Computed values

## AlAs(110) clean surface, reaction Mg (adatom) + Al (top layer) → Mg (top layer) + Al (adatom) (an adatom's exchange into the top layer), surface supercell of 1.36 nm²
RPBE//r²SCAN+rVV10 results
remark: not checked against measurements
reaction barrier: 1.34 eV

## wurtzite GaN, Ca_Ga–V_Ga, N↑ − N↓ equivalent to 0 μB at q = 0 and 1 μB at q = -1
r2SCAN results
remark: this method missed its lab check
trap level Et − Ev (0/1-): 1.15 eV
trap depth Ec − Et (0/1-): 1.21 eV

## gaseous WOBr4, name: tetrabromooxotungsten
binary-encounter-Bethe (BEB) theory on G0W0 levels//ωB97X-D3(BJ) results
remark: not checked against measurements
total ionisation cross section σ_ion for 10 eV electrons: 0.0144 Å²
total ionisation cross section σ_ion for 12 eV electrons: 1.10 Å²
total ionisation cross section σ_ion for 15 eV electrons: 4.57 Å²
total ionisation cross section σ_ion for 20 eV electrons: 10.4 Å²
total ionisation cross section σ_ion for 30 eV electrons: 17.4 Å²
total ionisation cross section σ_ion for 50 eV electrons: 22.3 Å²

## single ruthenium adatom at an A-type step, with its square microfacet, on Hf(0001)
transition-state theory on r²SCAN+rVV10 with PBEsol's prefactor results
remark: this method missed its lab check on barriers; the slab's magnetism may be an artefact; the prefactor is assumed, and may be tenfold off
step-edge exchange rate per path for adatom descent at 25 °C: 4900 s⁻¹
step-edge exchange rate per path for adatom descent at 100 °C: 290000 s⁻¹
step-edge exchange rate per path for adatom descent at 250 °C: 3e+07 s⁻¹
step-edge exchange rate per path for adatom descent at 400 °C: 4e+08 s⁻¹

## reaction Ti(N(CH3)2)3Cp(NH)* → Ti(N(CH3)2)3(Cp)* + NH* on N/Ti-terminated TiN(100)
RPBE//rev-vdW-DF2 results
remark: a much lower path may exist
activation barrier relative to the adsorbed reactant: 1.01 eV

## amorphous indium gallium zinc oxide with an atomic ratio of In:Ga:Zn = 2:1:3, Zn atom (bonded to 4 O at 1.92 to 2.02 Å), pristine, quenched model 3
LAK on r²SCAN geometries results
remark: such values missed their lab check; a learned potential made the glass
zinc-67 quadrupolar coupling C_Q: 17.8 MHz

## monoclinic HfO₂(-111) hydroxylated to 2.3 bridged and 2.3 terminal OH groups/nm², C atom (bonded to 3 H and C; one of 3 alike) of intact adsorbed tBuCOOH, θ = 0.76 nm⁻²
PBEsol ΔSCF on r²SCAN+rVV10 geometries results
remark: not checked against measurements; at best metastable, as a reacted form is lower
core-level C 1s binding-energy shift (relative to C bonded to 3 H and C in gaseous tBuCOOH, a mean over 3 such atoms): -0.74 eV

## reaction Co(iPr-amd)2* → Co(CH3CH(CH3)NC(CH2)NCH(CH3)CH3)(iPr-amd)* + H* on Si-terminated CoSi2(111) precovered with 4.0 I per nm², 1.49 nm² cell, iPr-amd: N,N'-diisopropylacetamidinate
RPBE//rev-vdW-DF2 results
remark: may be bound too weakly, as this method favours another spin; the reactant is unbound in this method, so this means little
activation barrier relative to the adsorbed reactant: 2.29 eV

## bare Ru(0001), C atom (bonded to 3 H and N; one of 3 alike) of intact adsorbed AlH3(NMe3), coverage 0.99 per nm²
r²SCAN ΔSCF on r²SCAN+rVV10 geometries results
remark: not checked against measurements
initial-state part of the C 1s shift (relative to C bonded to 3 H and N in gaseous AlH3(NMe3), after adding the adsorbate-free surface's work function): 2.03 eV

## amorphous Ga-Zn oxide (Ga:Zn = 2:1), Ga atom (with a share of the trapped electrons; neighbours O at 1.90, 1.92 and 1.94 Å; nearest metal Zn at 2.35 Å; 1.39 Å from the defect) at an O vacancy with one H 4.1 Å away (charge -1; as H on metal; the missing O was bonded to 2 Ga and 1 Zn; the metals nearest to the vacant site are Zn at 1.3 Å, Ga at 1.4 Å, Ga at 2.5 Å, Ga at 3.3 Å and Ga at 3.7 Å)
r2SCAN results
remark: a learned potential made the glass; metals trap two of the electrons; includes a lasting rearrangement of the glass
number of s electrons gained within the atom's sphere on introducing the defect: 0.14

## O vacancy with added N near the SiO₂/Si(001) interface (model 3), 0.3 Å deep in Si, measured from interface 1
HSE06 results
remark: one site in one model; not checked against measurements
binding energy of N relative to a free N atom (positive if bound), charge state 0 before and after binding: 5.52 eV
binding energy referenced to a single N atom in vacuum (Fermi level midway between the Si VBM and CBM, positive for exothermic binding): 5.71 eV
energy gained on binding a free nitrogen atom when the Fermi level lies at the conduction band minimum of silicon: 6.28 eV

## zincblende ZnS, Al_Zn–V_Zn, charge -1, Cs symmetry, local vibrational mode: the highest of 5 found about its light atoms, mainly a stretch of S-Al
PBEsol at r²SCAN's lattice results
remark: the defect has a further local mode, which wasn't calculated
harmonic frequency calculated in the 64-atom host supercell with one k-point: 460 cm^-1

## amorphous InGaZnO₄ quenched at 3 K/ps, In atom (bonded to 5 O; 2.68 Å from the defect) at interstitial H (charge +1; as a hydroxyl; nearest metals Ga at 2.2 Å, Zn at 2.4 Å, Zn at 2.4 Å, Zn at 2.5 Å and In at 2.7 Å)
LAK on r²SCAN geometries results
remark: such values missed their lab check, which had only other elements; a learned potential made the glass
¹¹⁵In C_Q: 284 MHz

## intermediate of the gas-phase protolysis Pt(MeCp)(CH3)2I + HI → Pt(MeCp)(CH3)I2 + CH4, on the singlet surface, old Pt-C bond retained and new H-C bond formed, other reacting bonds absent
ωB97X-D3(BJ) results
H–C distance (bond formed in the reaction): 1.15 angstrom
MBO of the H–C bond that forms in the reaction: 0.71

## C on a Si site at the Si-terminated CoSi₂(111)/N-terminated wurtzite AlN(000-1) coincidence interface, substituting for Si 2.6 Å from the interface plane, one solute atom per 1.10 nm², matched at 9:13 surface cells, rotated by 13.9°, AlN strained by 0.7% and 0.7%
r2SCAN results
remark: not checked against measurements; an idealized interface, with no sites tried inside the AlN; may depend strongly on the coverage
bulk-to-segregation-site energy difference for the solute, substitutional in bulk CoSi₂ as reference (negative = exothermic segregation): -0.47 eV

## surface reaction CH₃CH₂I_ads → C₂H₅_ads + I_ads on Mo(110) with 4.5 × 10¹⁴ cm⁻² of preadsorbed N(CH₃)₂, A = 1.12 nm²
harmonic transition-state theory on optB88-vdW//rev-vdW-DF2 results
remark: the same calculation in rev-vdW-DF2 missed its lab check on clean surfaces' barriers; the layer rearranges into a higher form than its reference, and a lower one may exist; the barrier may be too low, as DFT didn't follow the whole path
log10 of the reverse rate constant in s⁻¹ at 300 °C, per site at unit coverages: 0.3

## a-GaZnO (Ga:Zn = 1:5), O atom (neighbours Ga at 1.80 Å (which has 3 O), Zn at 2.06 Å (4 O), Zn at 2.11 Å (4 O), Zn at 2.16 Å (4 O); 2.41 Å from the defect) at an O vacancy (charge +2; the missing O was bonded to 2 Ga and 1 Zn; nearest metals Ga at 1.9 Å, Zn at 2.2 Å, Zn at 3.3 Å, Zn at 3.5 Å and Zn at 3.5 Å)
r2SCAN results
remark: not checked against measurements; a learned potential made the glass; includes a lasting rearrangement of the glass; without the cell's charged background, about 0.2 eV higher per unit of positive charge; with the core hole its sign may differ
initial-state chemical shift of the O 1s binding energy from its mean in the defect-free film: 0.63 eV
initial-state ΔBE(O 1s) vs. the same atom without the defect: 0.76 eV

## the reaction AlH2(N(CH3)3)* → AlH2* + N(CH3)3* on Pt(111)
harmonic transition-state theory on rev-vdW-DF2 results
remark: this method missed its lab check on barriers; a pose with a barely broken bond is lower; the path may rise further; only an estimate, as no saddle converged; further bonds break past the saddle
log10 of the forward rate constant in s⁻¹ at 200 °C: 9.4
log10 of the forward rate constant in s⁻¹ at 300 °C: 9.9
log10 of the forward rate constant in s⁻¹ at 400 °C: 10.3

## unsupported (001) nanosheet comprising 6 cationic layers of m-HfO₂ (P21/c), 2x1 cell, bare film, Y-doped at 1 Hf sites with 1 interstitial H, cell area 53 Å², dopants in the 2nd cation layer
one-shot HSE06 on r²SCAN+rVV10 orbitals and geometries results
remark: not checked against measurements; includes a move of the H to the surface; the k-mesh can miss a band edge
IE (dopant-side face): 7.15 eV
ionisation energy of the far face: 8.17 eV
electron affinity of the surface near the dopants: 2.32 eV
electron affinity χ on the far side of the film: 3.34 eV
calculated Eg (counting any surface states): 4.82 eV

## a-GaZnO (Ga:Zn = 1:1), Zn atom (bonded to 4 O at 1.95 to 2.10 Å), pristine, quenched model 7
r²SCAN with semicore states results
remark: such values missed their lab check; a learned potential made the glass
zinc-67 quadrupolar coupling C_Q: -22.6 MHz

## Ag cluster of 4 atoms on β-Si₃N₄(10-10) carrying 4.5 NH₂/nm² and 4.5 NH/nm², most stable configuration found, no reaction with the surface
rev-vdW-DF2 results
remark: the same calculation in r2SCAN+rVV10 missed its lab check; may include a change of the surface itself
ΔE for detaching one adatom to infinite separation on the surface: 1.83 eV

## HfSiO4 [I41/amd], F on O's site next to Si on Hf's site, charge 0, spin 1/2, about C1 symmetry, nucleus: O with 2 Si at 1.67 to 1.75 Å and 1 Hf at 2.25 Å, 1.75 Å from the atom with the most spin
HSE06 results
site-projected net spin of p character (PAW sphere): 0.026 electrons

## zinc-blende ZnSe [F-43m], Pb on Zn's site, in its lowest form at each charge
HSE06 results
remark: not checked against measurements
relaxation volume in charge state +1 with the Fermi level at the valence band maximum: 24.5 Å^3
V_rel (q = +1, EF = CBM): 36.1 Å^3
linear strain dependence of the formation energy under in-plane biaxial tension on (001), defect charge +1, Fermi level pinned at the valence band edge: -81 meV/%
formation energy change per unit tensile strain under [110] uniaxial stress, q = +1, EF at the valence band maximum: -40 meV/%

## SiGe (F-43m) with Mn on 6.25% of the Ge sites (1.5×10²¹ cm⁻³), ordered alloy, periodic array of neutral dopants, at the undoped r2SCAN lattice, no spin-orbit coupling
TASK on r²SCAN geometries results
remark: not checked against measurements; its carriers are neither clearly free nor bound
shift due to doping of the lowest-lying minority-spin state of the split conduction band minimum (CBM): -0.118 eV
spectral weight w of the lowest-lying sublevel of the minority-spin conduction-band edge: 71 %
energy shift on doping of the second-lowest component of the split conduction band minimum in the minority-spin channel: 0.654 eV
minority-spin spectral weight of the second-lowest CBM sublevel: 17 %